Calculated properties

Task: estimate the r²SCAN result for ZnAlInSe4 [I-4].
Answer: calculated largest energy gap near the Fermi level 2.100 eV and calculated E_LUMO − E_HOMO 2.100 eV

Q: What does GGA-PBE give for a neutral Bi-on-Sb antisite (Bi_Sb) in a sheet of BiSbTe3 (20-atom cell, from the pure elements)?
A: The E_form is -0.28 eV.